Within DFT (r2SCAN), Mo7Cr (R-3m, rhombohedral) is found to have a shear modulus of 121 GPa and a Young's modulus of 310 GPa.

Within DFT (r2SCAN), Rh3B (Cmcm, orthorhombic) is found to have a density of 11.06 g/cm³, an energy above competing phases of 20 meV/atom, a cohesive energy of 5.82 eV/atom and a states at Fermi level of 0.96 per eV per atom.

Y2BiO2 (I4/mmm, tetragonal) was studied in r2SCAN+rVV10, where its shear modulus equals 38 GPa and its Young's modulus equals 99 GPa.

Within learned potential, on a structure that it relaxed and DFT didn't, the (112) face of SmFe2SiC (Cmcm, orthorhombic) (slab: large) is found to have an adsorption energy of H by a learned potential, on a structure that it relaxed and DFT didn't of -1.01 eV.

The (001) face of Hf2CoGe2 (C2/m, monoclinic) (slab: large) was studied in DFT (r2SCAN), where its adsorption energy of O by r2SCAN equals -1.81 eV.

BaLa3Te4 (R-3m, rhombohedral) was studied in r2SCAN+rVV10, where its bulk modulus equals 52 GPa.

Ga3AlP4 (P-43m) was studied in r2SCANh, where its calculated band gap equals 2.4 eV.

CsAsTe2 (P21/c, monoclinic) was studied in r2SCAN+rVV10, where its bulk modulus equals 17 GPa.

Within DFT (r2SCAN), the (001) face of MgGeAs2 (I-42d, tetragonal) is found to have a surface energy of 0.8 J/m2.

HfZrCu2Ga2 (Pmc21, orthorhombic) was studied in DFT (r2SCAN) (remark: the magnetic order is undecided), where its magnetic moment equals 0.1 μB/atom.

Ni3O4 (Cmmm) was studied in r2SCAN, with faces that a learned potential relaxed and DFT didn't, where its formation energy of a 5 nm particle, from slabs that a learned potential relaxed and DFT didn't equals -1.002 eV per atom.

Within DFT (r2SCAN), Cl in an interstitial position in Ba2Nb5O9 (P4/mmm, tetragonal) (remark: with one O atom pushed out of its site) is found to have a volume that one added Cl atom takes up of 23.8 Å³.

Cd2Si(P2O7)2 (C2/c, monoclinic) was studied in hybrid DFT (HSE06), where its calculated least direct gap equals 6.26 eV and its calculated band gap with spin-orbit coupling equals 6.19 eV.

Within r2SCAN, for its lowest face, Hf2InN (P63/mmc, hexagonal) is found to have a surface energy of 1.52 J/m² and a work function of 3.71 eV.

ScMnPt2 (P4/mmm, tetragonal) was studied in DFT (r2SCAN), where its volume equals 16 Å³/atom.

Within DFT (r2SCAN), CaCu3Se3 (R-3, rhombohedral) is found to have a volume of 20 Å³/atom.

Within r2SCAN+rVV10, Bi2SeS2 (Pnma, orthorhombic) is found to have a bulk modulus of 36 GPa.

Within hybrid DFT (HSE06), BaIn2F8 (C2/m) is found to have a calculated band gap of 6.1 eV.

HgMoO4 (C2/c, monoclinic) was studied in DFT (r2SCAN), where its bulk modulus equals 72 GPa.

Within r2SCAN+rVV10, the (22-1) face of CoGa15Bi8P8 (C2, monoclinic) is found to have a surface energy of 0.7 J/m2.

Within DFT (r2SCAN), epsilon1-Cu3Ge (Pmmn, orthorhombic) is found to have a volume of 12 Å³/atom.

Within DFT (r2SCAN), the (120) face of Hf5Se4 (I4/m, tetragonal) is found to have a work function of 3.4 eV.

Within hybrid DFT (HSE06), SrMg2P2 (P-3m1, trigonal) is found to have a calculated band gap of 2.1 eV.

Within DFT (r2SCAN), the (01-1) surface of Ag8Zn4Sc3NbF28 (P1) (remark: perhaps lowered by a distortion) is found to have a surface energy of 0.3 J/m2.